Calculated properties

TaCo6Ga (space group P4/mmm) was studied in DFT-PBEsol (remark: doubtful), where its net spin moment equals 0.7 μB per atom. Within rSCAN, the Mn-Co-Fe compound MnCo2Fe3 (space group P-3m1) is found to have a net spin moment of 2.5 μB per atom.